{"formula": "hexagonal Ga3Zr2C4", "sg": "P6_3/mmc", "case": "(0001) surface", "xc": "r2SCAN meta-GGA", "γ_surf [J m-2]": 0.74}
{"formula": "monoclinic TiSi2O6", "sg": "C2", "case": "(001) surface", "xc": "r2SCAN meta-GGA", "γ_surf [J m-2]": 0.62}
{"formula": "orthorhombic CoFeZr", "sg": "Imma", "case": "(101) surface", "xc": "r2SCAN meta-GGA", "γ_surf [J m-2]": 2.40}
{"formula": "monoclinic Ga2Sr3P4", "sg": "C2/c", "case": "(101) surface", "xc": "r2SCAN+rVV10", "γ_surf [J m-2]": 0.63}
{"formula": "Ag2CdGeTeSe3", "sg": "Cm", "case": "(001) surface", "xc": "r2SCAN+rVV10", "γ_surf [J m-2]": 0.35}
{"formula": "tetragonal Ga8FeEr2", "sg": "P4/mmm", "case": "(001) surface", "xc": "r2SCAN meta-GGA", "γ_surf [J m-2]": 1.16}
{"formula": "monoclinic MgSr11Ba24O36", "sg": "Pm", "case": "(021) surface", "xc": "r2SCAN meta-GGA", "γ_surf [J m-2]": 0.60}
{"formula": "rhombohedral TiHf12N7", "sg": "R-3", "case": "(3-2-12) surface", "xc": "r2SCAN meta-GGA", "γ_surf [J m-2]": 2.17}
{"formula": "cubic HgLa3N", "sg": "Pm-3m", "case": "(110) surface", "xc": "r2SCAN meta-GGA", "remark": "perhaps lowered by a distortion", "γ_surf [J m-2]": 0.82}
{"formula": "monoclinic CoLaN3", "sg": "C2/m", "case": "(11-1) surface, spin-restricted", "xc": "r2SCAN meta-GGA", "γ_surf [J m-2]": 0.55}
{"formula": "cubic MoNb3", "sg": "Pm-3n", "case": "(310) surface", "xc": "r2SCAN meta-GGA", "γ_surf [J m-2]": 2.45}
{"formula": "Sb4(CO4)(PO4)3", "sg": "Cm", "case": "(001) surface", "xc": "r2SCAN+rVV10", "γ_surf [J m-2]": 0.19}
{"formula": "orthorhombic Ga5Au3Dy2", "sg": "Cmc2_1", "case": "(151) surface", "xc": "r2SCAN meta-GGA", "γ_surf [J m-2]": 1.22}
{"formula": "tetragonal GaTi5Sb2", "sg": "I4/mcm", "case": "(321) surface", "xc": "r2SCAN meta-GGA", "γ_surf [J m-2]": 1.67}
{"formula": "cubic Ni3Zr3Sb4", "sg": "I-43d", "case": "(110) surface, alternate slab termination, spin-restricted", "xc": "r2SCAN+rVV10", "remark": "may be polar", "γ_surf [J m-2]": 1.70}
{"formula": "orthorhombic Nb2CaO6", "sg": "Pbcn", "case": "(310) surface", "xc": "r2SCAN meta-GGA", "γ_surf [J m-2]": 1.08}
{"formula": "Ba2Nb2O7", "sg": "Cmc21", "case": "(010) surface", "xc": "r2SCAN meta-GGA", "γ_surf [J m-2]": 0.33}
{"formula": "Zr2Ni6Cu", "sg": "C2/m", "case": "(20-1) surface, no spin", "xc": "r2SCAN meta-GGA", "γ_surf [J m-2]": 2.21}
{"formula": "Ca3AlTi2Si3O14F", "sg": "P-1", "case": "(10-4) surface", "xc": "r2SCAN meta-GGA", "γ_surf [J m-2]": 0.84}
{"formula": "orthorhombic FeMo5Ta6", "sg": "Immm", "case": "(011) surface", "xc": "r2SCAN meta-GGA", "γ_surf [J m-2]": 3.17}
{"formula": "Sm-type Gd", "case": "(10-14) surface", "xc": "r2SCAN meta-GGA", "γ_surf [J m-2]": 0.89}
{"formula": "CaWO4", "sg": "I41/a", "case": "(112) surface", "xc": "r2SCAN meta-GGA", "γ_surf [J m-2]": 0.67}
{"formula": "chalcopyrite SnCdP2", "case": "(001) surface", "xc": "r2SCAN meta-GGA", "γ_surf [J m-2]": 0.72}
{"formula": "monoclinic Zn8Cu16Ge8OS31", "sg": "Cm", "case": "(010) surface", "xc": "r2SCAN meta-GGA", "remark": "may be polar", "γ_surf [J m-2]": 0.59}